Calculated properties

Within GGA-PBEsol, orthorhombic InGaAl4P6 (space group C222) (uniaxial ε_[010] = +1.5%, ε⊥ = 0) (remark: doubtful) is found to have a mean electron mass of 0.36 electron masses. A two-dimensional crystal of SnBiInTe4 was studied in GGA-PBEsol (remark: doubtful: the gap is so narrow that the bands may be inverted), where its mean electron mass equals 0.24 electron masses. Within GLLB-SC, trigonal ZnF2 (space group P3121) is found to have a mean electron mass of 0.62 electron masses. orthorhombic TiWO5 (space group Pmc21) (under +1.5% shear between [001] and [010]) was studied in GGA-PBE (remark: doubtful: the cell may not be fully relaxed), where its mean electron mass equals 1.01 electron masses. cubic KBaF3 (space group Pm-3m) was studied in WC, where its mean electron mass equals 0.47 electron masses. MgZn2Se3 (space group Imm2) was studied in RPBE, where its mean electron mass equals 0.13 electron masses. trigonal GeC (space group P3m1) was studied in GGA-PBEsol, where its mean electron mass equals 0.42 electron masses. Within rev-vdW-DF2, orthorhombic BrF3 (space group Cmc21) (+1% uniaxial deformation along [001]) is found to have a mean electron mass of 1.45 electron masses. Within LDA (VWN), monoclinic Sn2SSe (space group P21/m) is found to have a mean electron mass of 0.19 electron masses. Within rev-vdW-DF2, zinc-blende ZnSe (space group F-43m) (+3.6% biaxial strain in the (001) plane, other dimensions held) is found to have a mean electron mass of 0.07 electron masses. As measured, unstrained ZnSe (zincblende, F-43m) has an electron mass of 0.14 m_e. K2Si2O5 (space group I41/a) (+1% biaxial strain in the (110) plane) was studied in GGA-PBEsol, where its mean electron mass equals 0.52 electron masses. cubic SnSiO4 (space group F-43m) was studied in GGA-PBEsol, where its mean electron mass equals 0.47 electron masses.